First-principles data

* PbCd$_{3}$Se$_{2}$S$_{2}$ (C2), +1.5% shear strain between [001] and [010]: SevenNet-l3i5 (machine-learned potential) E$_{strained}$ − E$_{unstrained}$ 0.184 meV per atom, tangential stress 0.130 GPa